Calculated properties

Task: estimate the r2SCAN result for Ti₂N₂O [I4/mmm].
Answer: frequency of the lowest Γ-point optical mode (negative values denote imaginary frequencies) 207.5 cm-1, average electronic part of the relative permittivity 7.989 and zero-frequency electronic refractive index (directional average) 2.826